rock salt HgPo; r2SCAN+rVV10; bulk modulus 54 GPa
HgTi2N2Cl4 [Pc]; r2SCAN+rVV10; bulk modulus 34 GPa
BaPb<sub>2</sub>IF<sub>5</sub> [P4/nmm, #129]; r2SCAN+rVV10; bulk modulus 43 GPa
Li<sub>4</sub>Sc<sub>2</sub>MgB<sub>2</sub> [P-6m2, #187]; DFT (r2SCAN); bulk modulus 36 GPa
ReOs<sub>2</sub>B [P3m1, #156], spin-restricted; DFT (r2SCAN); bulk modulus 394 GPa
Zr<sub>2</sub>BeSiS [P-6m2, #187]; DFT (r2SCAN); bulk modulus 137 GPa
DyPtSn [P-62m]; DFT (r2SCAN); bulk modulus 122 GPa
NiAs-type PtSn [P6<sub>3</sub>/mmc, #194]; DFT (r2SCAN); bulk modulus 146 GPa
V<sub>3</sub>Ir<sub>11</sub> [Cmmm, #65]; DFT-PBE; bulk modulus 323 GPa
BeAlB<sub>2</sub> [P3m1, #156]; DFT (r2SCAN); bulk modulus 130 GPa
CoZn [Pm-3m, #221]; DFT (r2SCAN); bulk modulus 116 GPa
CsLiF<sub>2</sub> [C2/c, #15]; DFT (r2SCAN); bulk modulus 32 GPa
MnTiO<sub>4</sub> [P-42<sub>1</sub>m, #113]; r2SCAN+U; bulk modulus 238 GPa
Gd<sub>2</sub>ZnTiO<sub>6</sub> [P2<sub>1</sub>/c, #14]; DFT (r2SCAN); bulk modulus 183 GPa
HfTaW<sub>6</sub>Mo [P-3m1, #164]; DFT (r2SCAN); bulk modulus 268 GPa
VRh<sub>3</sub> [P6<sub>3</sub>/mmc, #194]; DFT (r2SCAN); bulk modulus 279 GPa